DFT results

Within GGA-PBEsol, orthorhombic MnSrCO2 (Pmmm) is found to have a volume per atom of 11 A^3/atom.
orthorhombic Al4GaAs5 (Imm2) was studied in PBE+D3(BJ), where its volume per atom equals 23 A^3/atom.
trigonal Mo2SSe2Te (P3m1) was studied in rev-vdW-DF2, where its volume per atom equals 22 A^3/atom.
trigonal Zn3Cd3SSe5 (P3m1) was studied in Stillinger-Weber (force field), where its volume per atom equals 25 A^3/atom.
rhombohedral SrAg4AsBi (R3m) was studied in GGA-PBEsol, where its volume per atom equals 22 A^3/atom.
tetragonal PbSrH4 (P4/nmm) was studied in PET-MAD-S 1.6+D3(BJ) (machine-learned potential), where its volume per atom equals 15 A^3/atom.
monoclinic SiSn (C2/c) (+0.5% biaxial strain in the (001) plane) was studied in GGA-PBE, where its volume per atom equals 28 A^3/atom.
CuAu-ordered Ga2PAs (P-4m2) (+0.5% uniaxial strain along [001]) was studied in GGA-PBEsol, where its volume per atom equals 21 A^3/atom.